Formula  System  Theory  Remark  Absolute height of the 1st of 3 peaks in the oxygen K-edge absorption spectrum [Mb]  Absolute height of the 2nd of 3 peaks in the oxygen K-edge absorption spectrum [Mb]  Maximum cross-section of the 3rd of 3 peaks in the O K-edge absorption spectrum [Mb]
amorphous InGaZnO4  O atom (neighbours Ga at 1.97 Å (which has 5 O), Zn at 2.11 Å (5 O), In at 2.16 Å (5 O), In at 2.33 Å (4 O); 3.54 Å from the defect) at an O vacancy (charge 0; the missing O was bonded to 2 In, 1 Ga and 1 Zn; nearest metals In at 1.9 Å, Zn at 2.0 Å, Ga at 2.0 Å, In at 2.1 Å and Zn at 3.3 Å), 1 eV broadening, energy scale calibrated to ZnO's measured peak  r2SCAN with half a core hole  not checked against measurements; a learned potential made the glass  1.30  0.57  0.51